First-principles data

[DFT-HSE06] CaMgZnN2 (space group P3m1, No. 156), anion: N: energy of hydrolysis to NH3 = -2.50 eV per H₂O
[r²SCAN+rVV10] Cd11Zn4PtTe16 (space group I-42m): bulk modulus = 45 GPa
[rev-vdW-DF2] 1T-HfS2 (space group P-3m1, No. 164): barrier to sliding = 2.61 meV/Å², barrier to sliding, at the harder gap if there are two = 2.61 meV/Å²
[revTPSS] CaAgIn4 (space group Cmcm, No. 63), H_i (remark: in a cell of 24 atoms): binding energy of one added H atom = -0.66 eV, volume that one added H atom takes up = 5.2 Å³
[r²SCAN+rVV10] Rb2SnO2S (space group Cmcm): density = 4.45 g/cm³, energy above competing phases = -28 meV/atom, cohesive energy = 3.95 eV/atom
[DFT-r2SCAN] MgHgCd2Te4 (space group I-42m), (001) surface: surface energy = 0.3 J/m²
[DFT-PBEsol] ScZr2Sb (space group P42/mmc, No. 131): shear modulus = 43 GPa, Young's modulus = 112 GPa
[DFT-HSE06] BaGa2Se4 (space group Cccm, No. 66): calculated least direct gap = 2.92 eV, calculated band gap with spin-orbit coupling = 2.66 eV
[DFT-r2SCAN] Dy2InGe2 (space group P4/mbm, No. 127), (310) slab: surface energy = 0.9 J/m²
[the study of adsorption in HSE06+D4 (starting from r²SCAN's structures)] Bi2GeO5 (space group Cmc21), (310) surface: adsorption energy of H by HSE06+D4 = -0.49 eV
[DFT-r2SCAN] Y2O2(O2) (space group C2/m, No. 12): density-of-states mass of the electrons = 2.16 mₑ, density-of-states mass of the holes = 4.76 mₑ, electrons' least distance to the next band, among the states near their edge = 0.52 eV, electron mass in the lightest direction = 0.68 mₑ, electron mass in the heaviest direction = 8.96 mₑ, distance from the electrons' edge to the other spin's = 0.00 eV
[DFT-r2SCAN] Zr3InC (space group Cmcm, No. 63), (011) slab: surface energy = 1.7 J/m²
[DFT-PBEsol] Pt5TlAs (space group P4/mmm): density = 18.08 g/cm³, energy above competing phases = 27 meV/atom, states at Fermi level = 0.17 per eV per atom
[r²SCAN+rVV10] 2H-TaS2: mean surface energy of the equilibrium shape = 0.426 J/m², share of the equilibrium shape on its main form of face = 68 %, flatness of the equilibrium shape = 4.76, elongation of the equilibrium shape = 1, sphericity of the equilibrium shape = 0.64, formation energy of a 5 nm particle = -1.111 eV per atom
[DFT-r2SCAN] Ti2Te (space group Pnma, No. 62), (100) slab: surface energy = 0.9 J/m²
[DFT-HSE06] cubic CaF2: calculated least direct gap = 9.81 eV; vs experiment: smallest direct gap 11.7 eV (fluorite, single crystal, Γ15-Γ1 interband transition, above exciton peak, reflection spectra)
[r²SCAN+rVV10] LaAlS3 (space group Pnma, No. 62): formation energy = -1.9 eV per atom
[DD-RSH-CAM with spin-orbit coupling] Al2Ge2O7 (space group C2/c, No. 15): calculated band gap = 8.0 eV
[r²SCAN0] Ca23CrZr4O32 (space group P2/m): formation energy = -3.3 eV per atom
[DFT-r2SCAN] PdPt3 (space group I4/mmm, No. 139), neutral V_Pd, under palladium-rich conditions: formation energy = 0.9 eV
[DFT-r2SCAN] NaRh2O4 (space group Pnma, No. 62): shear modulus = 78 GPa, Young's modulus = 204 GPa
[r²SCAN+rVV10] NdYTe2 (space group R3m, No. 160): formation energy = -1.6 eV per atom
[DFT-r2SCAN] La2Au6Sn (space group P-3m1): density = 12.85 g/cm³, energy above competing phases = 33 meV/atom, cohesive energy = 4.21 eV/atom, states at Fermi level = 0.41 per eV per atom
[r²SCAN+rVV10] perovskite-type EuRh3B, (310) slab: work function = 3.9 eV
[the study of adsorption in HSE06+D4 (starting from r²SCAN's structures)] NiPt3O6 (space group Cmmm, No. 65), (021) slab: adsorption energy of H2O by HSE06+D4 = -1.31 eV
[DFT-HSE06] Sr2ZnN2 (space group I4/mmm, No. 139): calculated least direct gap = 1.67 eV, calculated band gap with spin-orbit coupling = 1.64 eV
[DFT (LDA)] LaRu3B2 (space group P6/mmm, No. 191): bulk modulus = 242 GPa
[r²SCAN+rVV10 with independent particles and G0W0's gap, where absorption reaches 1 per μm] K2Se2O7 (space group C2/c, No. 15), gap: G0W0, wavelength: 589, thickness: 500 (remark: by direct transitions alone, 0.53 eV above the indirect gap): photon energy at which absorption reaches 1 per μm = 7.55 eV
[DFT-r2SCAN] ThFeAsN (space group P4/nmm, No. 129), Ga_i (remark: with the framework broken): binding energy of one added Ga atom = -2.88 eV
[DFT-r2SCAN] MnNiAl2 (space group P4/mmm, No. 123), (101) slab: work function = 4.3 eV
[DFT-r2SCAN] Hf2MoPd (space group P4/mmm, No. 123): density = 12.86 g/cm³, energy above competing phases = -28 meV/atom, cohesive energy = 6.07 eV/atom, states at Fermi level = 0.61 per eV per atom
[DFT-r2SCAN] A15 W3Si (space group Pm-3n), (111) surface: surface energy = 3.0 J/m²